- P hopping along O-Si⁴⁺-O in amorphous SiO2, model A (around 130: Si-O-Si 156° and 130°): r2SCAN (CP2K, on a learned potential's structure) formation energy referenced to the atom in crystalline Si 3.41 eV, site energy difference (final site minus initial site) 1.76 eV
- As moving between two O atoms bonded to the same Si⁴⁺ at the Si(111)/SiO$_2$ interface (model A, around site 7, with Si–O–Si angles of 131° and 127°): PET-MAD (a learned potential) formation energy referenced to the atom in crystalline Si 4.48 eV, site energy difference (final site minus initial site) 0.430 eV
- B hop via Si(0)-Si(3+)-S (S replacing O, strain -3.0%, q = +1) at the Si(110)/SiO$_2$ interface (model E, entry no. 1, r(Si-Si) = 2.34 Å, θ(Si-O-Si) = 115°): hybrid DFT (HSE06) site energy difference (final site minus initial site) -0.283 eV, migration barrier 0.687 eV
- reaction in which In(SH) inserts into the bond between H$_3$Si and SiH$_3$: CCSD(T) at the basis limit ΔE‡_ins 159.14 kJ/mol, ΔE$_{rxn}$ -11.88 kJ/mol, singlet–triplet gap of the inserting species 267.49 kJ/mol
- a Σ3(111) grain boundary in Ir with B for its roomy atom: PET-MAD (a learned potential) average segregation energy per defect -1.05 eV, boundary energy γ -2.57 J m-2, volume expansion per unit boundary area 1.01 Å
- Ir Σ11(113) grain boundary substitutionally co-doped with P (loose site) and Si (tight site): PET-MAD (a learned potential) average segregation energy per defect -0.809 eV, boundary energy γ -1.65 J m-2, volume expansion per unit boundary area 2.39 Å
- B substituting for Si in plane 3 (site 1, 4 Si neighbors) at the a-Ti$_{0.50}$Si$_{0.50}$/Si interface, sample 27: r2SCAN (our DFT code, unrelaxed) E$_{seg}$ relative to the bulk -0.726 eV, change in electron Schottky barrier height 0.365 eV
- Σ = 7 (111) twist boundary in copper containing a monovacancy at its most spacious site: DFT (r2SCAN) average segregation energy per defect -0.514 eV, boundary energy γ 0.682 J m-2, volume expansion per unit boundary area 0.298 Å, RA 0.1634 fΩ m²
- Sb substituting for Ge in plane 4 (site 1, 4 Ge neighbors) at the a-Ti$_{0.50}$Ge$_{0.50}$/Ge interface, sample 1: DFT (r2SCAN) excess volume introduced by the dopant 9.00 Å^3, energy remaining after the dopant is removed 7e-05 eV, unsigned residual change in volume following dopant removal 0.40 Å^3
- W Σ3(112) grain boundary with F substituted at the loose site: PET-MAD (a learned potential) average segregation energy per defect -2.57 eV, volume expansion per unit boundary area 1.11 Å
- B migration along Si²⁺-O-Si⁴⁺ at the Si(001)/SiO$_2$ interface under -1.2% strain (model B, across site 21, Si-O-Si angle 150°): r2SCAN (VASP, on a learned potential's structure) site energy difference (final site minus initial site) 0.192 eV, migration barrier 0.43 eV
- P migration along C–O–Si⁴⁺ (C replacing Si³⁺) at the Si(110)/SiO$_2$ interface under +2.2% strain (model A, across bridge 19, Si–O–Si angle 143°): PET-MAD (a learned potential) site energy difference (final site minus initial site) 1.12 eV, migration barrier 1.90 eV
- In-doped a-Ni$_{0.50}$(Si,Ge)0.50/Si$_{0.5}$Ge$_{0.5}$ contact sample 3 (dopant on Si site 1, plane 2, coordination: 2 Ge + 2 Si): r2SCAN (VASP, relaxed, spin orbit: False) E$_{seg}$ relative to the bulk -0.417 eV, change in electron Schottky barrier height 0.0797 eV, excess volume introduced by the dopant 7.66 Å^3
- Mo Σ3(111) GB + O (interstitial, site 1): LDA (SIESTA, on a learned potential's structure, single-ζ) RA 0.8231 fΩ m²
- reaction in which BF inserts into the bond between H$_3$Si and SiH$_2$OH: ωB97M-V (Psi4, def2-TZVPD) ΔE‡_ins 67.47 kJ/mol, ΔE$_{rxn}$ -143.57 kJ/mol, singlet–triplet gap of the inserting species 359.10 kJ/mol
- Si(001)/SiO$_2$ interface model A at -4.5% strain with C migrating along NH-Ge-NH around site 4 (NH substituted for both O atoms and Ge for Si⁴⁺, Si-O-Si angles 126° and 162°): PET-MAD (a learned potential) site energy difference (final site minus initial site) 1.61 eV, migration barrier 3.08 eV